First-principles data

r2SCAN+rVV10 gives MnRh2Te4 in Fd-3m a sizes of spin moments (with spin-orbit coupling, Mn) of 4.12 μB. r2SCAN+rVV10 predicts that C14H10N8S2 in P-1 has an electron mass (at 7° from [11−1]) of 6.8 m_e and an electron mass (at 24° from [011]) of 12 m_e. r2SCAN+U+rVV10 gives CrF5 in Pbcm a field gradient Vzz (Cr) of 4.88 ×10²¹ V/m², a field gradient's asymmetry (Cr) of 0.38, a quadrupole coupling size (Cr) of 17.7 MHz and a highest NQR line (Cr) of 9.05 MHz. r2SCAN predicts that CoNi3Cu in R3m has a unscreened plasma energy of free electrons of 6.80 eV, a least unscreened plasma energy over polarisations of 5.89 eV, a lowest plasmon of 11.41 eV, a plasmonic quality −ε1/ε2 at 633 nm of 0.63, a sunlight absorbed by an opaque piece of 27 % and a daylight through a 10 nm film of 22 %.